According to r2SCAN on HSE06 geometries, a substitutional Ru impurity at the In site (Ru_{In}) in bixbyite indium oxide (charge +1, spin 1, on the In site with 6 O at a mean 2.18 Å, about Ci symmetry, nucleus: In with 6 O at 2.12 to 2.29 Å, 3.34 Å from the atom with the most spin, mean of 2 alike) (remark: the isotropic part lacks core polarization) has a Fermi contact hyperfine parameter a of ¹¹⁵In of 86.2 MHz and a ¹¹⁵In anisotropic HF coupling A_aniso (A∥ = A_iso + 2A_aniso) of 3.16 MHz.